Sn GB diffusion in fcc Rh (along the Σ3(111)[1-10] STGB); RPBE (remark: the same calculation in r2SCAN missed its lab check); migration energy of the substitutional tin–rhodium vacancy complex along [1-10] 1.62 eV; migration energy of the substitutional tin–rhodium vacancy complex along [11-2] 1.62 eV